Calculated properties

Nb8Ag [I4/mmm]
functional: optB86b-vdW
density of states N(E) averaged over approximately E_F ± 0.2 eV: 0.992 states/eV per atom